DFT results

r²SCAN run on CaBeO2 (I-42d) finished: density = 3.33 g/cm³, energy above competing phases = 186 meV/atom, cohesive energy = 5.79 eV/atom
r2SCAN+rVV10 run on PtIn5 (I4/mcm), no spin finished: density = 9.37 g/cm³, cohesive energy = 3.49 eV/atom, states at Fermi level = 0.177 per eV per atom
r²SCAN run on ThNb₂C₂ (thorium niobium carbide) (C2/c) finished: density = 9.27 g/cm³, energy above competing phases = 199 meV/atom, cohesive energy = 7.18 eV/atom, states at Fermi level = 0.45 per eV per atom
r²SCAN run on MgPdTe (magnesium palladium telluride) (F4̄3m) finished: density = 6.67 g/cm³, energy above competing phases = 38 meV/atom, cohesive energy = 3.44 eV/atom, states at Fermi level = 0.03 per eV per atom
r2SCAN+rVV10 run on GaS (R-3m) finished: density = 3.91 g/cm³, energy above competing phases = 6 meV/atom, cohesive energy = 3.82 eV/atom; vs measured: GaS (P63/mmc): density = 3.86 g/cm³ (298 K)
r²SCAN run on MgZn3O4 (Pm-3m) finished: density = 6.14 g/cm³, energy above competing phases = 74 meV/atom, cohesive energy = 4.08 eV/atom
r²SCAN run on MnFeGa (P3m1) finished: density = 7.55 g/cm³, energy above competing phases = 18 meV/atom, cohesive energy = 3.73 eV/atom, states at Fermi level = 0.25 per eV per atom
r2SCAN+rVV10 run on LiIO₄·3H₂O (P6₃mc) finished: density = 2.92 g/cm³, energy above competing phases = 58 meV/atom, cohesive energy = 3.41 eV/atom
r2SCAN+rVV10 run on Mg₆Ge₂Si (Immm) finished: density = 2.78 g/cm³, energy above competing phases = 0 meV/atom, cohesive energy = 2.95 eV/atom
r2SCAN+rVV10 run on Zn2SiTe4 (I-42m) finished: density = 5.33 g/cm³, energy above competing phases = 13 meV/atom, cohesive energy = 2.93 eV/atom
r²SCAN run on Ca₂ZrTiSi₂O₁₀ (P1̄) finished: density = 3.73 g/cm³, energy above competing phases = 10 meV/atom, cohesive energy = 6.64 eV/atom
r2SCAN+rVV10 run on 2H-MoSe2 (P63/mmc) finished: density = 6.72 g/cm³, energy above competing phases = 6 meV/atom, cohesive energy = 4.55 eV/atom; vs measured: density = 6.9 g/cm³, cohesive energy = 4.55 eV per atom (heats of formation)